Computed values

formula & space group & system & functional & remark & result \\
\hline
Ge$_3$Ni$_5$ & C2/c, No. 15 & r2SCAN structure, axes c < b < a & PBEsol + Boltzmann transport with a constant mean free path & the same calculation in r2SCAN missed its lab check & directional mean of the ordinary Hall coefficient for ω$_{cτ}$ ≪ 1 at 295 K (R$_H$ < 0 for electrons) 0.536 ×10⁻¹⁰ m³/C \\
the gas-phase ion-pair formation e⁻ + Ti(NH2)4 → Ti(NH2)3⁺ + NH2⁻ + e⁻ & - & - & CCSD(T)//ωB97X-D3(BJ) & not checked against measurements & thermochemical reaction threshold ΔE(0 K) 9.46 eV \\
ordered Hf$_{0.5}$Zr$_{0.5}$O$_2$ & Pc, No. 7 & Si–vacancy complex (Si$_{Hf}$–V$_{O}$), an ordered alloy, in its lowest form at each charge & HSE06 & its two charges lie on unlike sites or axes; not checked against measurements & (+2/0) charge transition level above the VBM at -1.5% hydrostatic volume change 4.247 eV; (+2/0) charge transition level above the VBM at +1.5% hydrostatic volume change 4.096 eV; ε(+2/0) − E$_{VBM}$ at -2% biaxial (001) strain 4.290 eV; ε(+2/0) − E$_{VBM}$ at +2% biaxial (001) strain 4.113 eV; defect level E(+2/0) − E$_v$, uniaxially stressed along [100] to -1% strain 4.169 eV; defect level E(+2/0) − E$_v$, uniaxially stressed along [100] to +1% strain 4.168 eV \\
amorphous InGaO_x (In/Ga = 1/5) & - & O atom (of those within 4 Å) whose 1s level changes most at interstitial H (charge -1) & LAK on r2SCAN geometries & such values missed their lab check; a learned potential made the glass; some sites include a lasting rearrangement of the glass; most sites probably have a lower form & average absolute ¹⁷O quadrupole coupling constant C_Q for 8 sites 4.77 MHz; smallest absolute ¹⁷O quadrupole coupling constant C_Q among 8 sites 2.18 MHz; maximum magnitude of the ¹⁷O quadrupolar coupling constant C_Q over 8 sites 6.26 MHz; spread (1 s.d.) in the absolute value of the nuclear quadrupole coupling constant C_Q of ¹⁷O among 8 sites 1.19 MHz; size of the quadrupole coupling C_Q of ¹⁷O (mean over the 4 sites where it's bonded to 3 Ga) 5.29 MHz; site-averaged magnitude of C_Q for ¹⁷O coordinated to 1 In and 2 Ga (3 sites) 4.93 MHz \\
β-Ga2O3 & C2/m & vacancy of O, on the O site with 3 Ga neighbours at a mean 1.91 Å, net spin 0 μB at charge +2 and 1 μB at charge +1, in a metastable form at charge +2 & HISS + one-dimensional multiphonon theory with HSE06 coupling & one charge is never the lowest (negative U); one vibration describes it poorly; from an extrapolated curve; other routes probably dominate; near or past the s-wave limit, so it only shows fast capture; such values missed their lab check badly, and real capture can be far faster & direct multiphonon-emission cross section for conduction-band electron capture at 300 K, q = +2 1.9e-12 cm² \\
In-Ga-Zn oxide (amorphous, 5:1:6 metal atomic ratio) & - & O atom (bonded to 2 In, 1 Ga and 1 Zn; 3.46 Å from the defect) at an O vacancy (charge 0; the missing O was bonded to 3 In; nearest metals In at 1.3 Å, In at 2.2 Å, In at 3.0 Å, Zn at 3.3 Å and In at 3.3 Å) & r2SCAN & such values missed their lab check; a learned potential made the glass; includes a lasting rearrangement of the glass & ¹⁷O quadrupole coupling C_Q (eQV_zz/h) -1.82 MHz; asymmetry parameter η of the electric field gradient tensor 0.18 \\
gas-phase reaction [InI3]2 → 2 InI3 & - & - & ωB97M(2)//PBE0-D3(BJ) & - & Δ$_{diss}$H(298 K) 100.5 kJ/mol \\
In-Ga-Zn oxide (amorphous, 1:1:4 metal atomic ratio) & - & Zn atom (bonded to 4 O; 3.85 Å from the defect) at interstitial H (charge +1; as a hydroxyl; nearest metals Zn at 2.5 Å, Zn at 2.5 Å, Zn at 2.6 Å, Zn at 2.7 Å and Ga at 3.2 Å) & HSE06 on r2SCAN geometries & such values missed their lab check; a learned potential made the glass & ⁶⁷Zn quadrupolar coupling constant C_Q 20.0 MHz \\
perovskite phase of LaLuO$_3$ & - & (001) film at +2% biaxial strain, space group P21/m, pseudocubic axes a ≤ b, single domain at 0 K and fixed strain & LDA & not checked against measurements & ΔD/(ε$_0$ ΔE) normal to the film between E = ±1 MV/cm 24.9; out-of-plane polarization change ΔP$_⊥$ under an applied field of 1 MV/cm 2.12 μC/cm2; out-of-plane W$_{st}$ at 1 MV/cm 1.06 J/cm³ \\
Al–Ca pair (neutral atoms, isolated) & - & lowest electronic state found, spin-unrestricted & scalar-relativistic ωB97M-V & unlike r2SCAN's & N$_α$ − N$_β$ at R = 1.1 Å 1; N$_α$ − N$_β$ at R = 2.6 Å 1 \\
gas-phase protolysis WH2Cp2 + HCl → WH2CpCl + CpH & - & - & PW6B95-D3(BJ)//ωB97X-D3(BJ) & the same calculation in ωB97M-V missed its lab check on activation energies; the saddle lies below the separated products; a far lower saddle may exist & enthalpy of the singlet transition state relative to the separated reactants at 298 K 100.9 kJ/mol \\
monolayer MoS$_2$ & - & one impact of a neutral 15 eV Ar atom, incident along the normal, aimed at a point 0.1 Å from the highest Mo atom, on a line that passes 1.77 Å from S at the top and 1.80 Å from S at the top, slab at 0 K & r2SCAN molecular dynamics & one trajectory, not a mean & kinetic energy of the remaining atoms at the end of the simulation (394 fs) 3.52 eV; end-of-run PE gain (after 394 fs) 6.15 eV; energy lost to the surrounding solid (modeled as damping) by the end of the simulation at 394 fs 1.30 eV \\